{"compound": "BaBF5", "space_group": "Pmn21", "system": "(100) surface, 9.9 Å film", "method": "GGA-PBEsol", "electron affinity [eV]": 1.34}
{"compound": "tetragonal Y5ScAl4", "space_group": "P4/mmm", "method": "GGA-PBEsol", "remark": "without LO-TO splitting", "top optical phonon [cm⁻¹]": 238}
{"compound": "trigonal CoCu", "space_group": "P3m1", "system": "Fe_Co (site 5 of 7), 14.3% Fe", "method": "GGA-PBEsol", "density of states within about 0.4 eV of the Fermi level [states/eV per atom]": 0.807, "spin polarisation near the Fermi level [%]": -49.70, "net spin moment of the cell [μB]": 11.88, "largest spin moment on one atom [μB]": 2.256}
{"compound": "rhombohedral Ag3VSSe3", "space_group": "R3m", "system": "P_S, 1 in 4", "method": "LDA", "computed widest gap near the Fermi level [eV]": 0.357, "computed gap between filled and empty levels [eV]": 0.000}
{"compound": "In3GaSe2S2", "space_group": "Pm", "system": "neutral In-on-Ga antisite (next to 1 In and 3 S), 32-atom cell, from the pure elements", "method": "LDA", "defect formation energy [eV]": 0.05}
{"compound": "monoclinic MgPb2I6", "space_group": "C2/m", "system": "sheet, 1 layer", "method": "HSE06+D3", "computed smallest direct gap [eV]": 3.726}
{"compound": "tetragonal Mg2Pd3Zn", "space_group": "P4/mmm", "system": "(110) face, 8.4 Å film", "method": "r²SCAN", "computed band gap [eV]": 0.00}
{"compound": "trigonal InSb5Te9", "space_group": "P3m1", "system": "Si_Sb (site 4 of 5), 20% Si", "method": "r²SCAN+rVV10", "lattice constant a [Å]": 4.200, "lattice constant c [Å]": 30.58, "mean distance from the doped site to its 6 nearest neighbours [Å]": 2.874, "change in volume per atom [%]": -4.240}
{"compound": "orthorhombic ordered GaAs0.375Sb0.625", "space_group": "Amm2", "system": "Te_Sb (site 3 of 4), 1 in 10", "method": "HSE06", "remark": "doubtful", "substitution energy [eV]": 0.46}
{"compound": "TaIrSi", "space_group": "Pnma", "system": "(001) surface, 10.9 Å film", "method": "r²SCAN", "surface energy [J/m²]": 3.07}
{"compound": "monoclinic Sn2Si3Ge", "space_group": "P2_1", "method": "LDA", "remark": "doubtful: it includes the strain energy of another functional's geometry", "energy of formation [eV per atom]": 0.18}
{"compound": "RuIr2Co2", "system": "(0001) film, about 10 Å thick (on the ordered crystal's own axes), with Ag for the outermost Ir", "method": "HSE06", "net moment [μB per atom]": 1.03}
{"compound": "Sc3Ga2N5", "space_group": "Immm", "system": "(010) surface, 6.7 Å film", "method": "HSE06", "computed band gap [eV]": 1.98}
{"compound": "orthorhombic CaMn2C2", "space_group": "Fddd", "method": "PET-OMat-S (machine-learned potential)", "volume [Å³ per atom]": 11.7}
{"compound": "rhombohedral ordered Cd0.5Hg0.5O", "space_group": "R-3m", "method": "HSE06", "lattice constant a [Å]": 3.531, "lattice constant c [Å]": 18.71, "density [g/cm³]": 8.505, "mean distance to the nearest neighbour [Å]": 2.069, "shortest distance between two atoms [Å]": 1.980}
{"compound": "rhombohedral SrPt3", "space_group": "R-3m", "method": "r²SCAN", "density of states within about 0.4 eV of the Fermi level [states/eV per atom]": 0.545}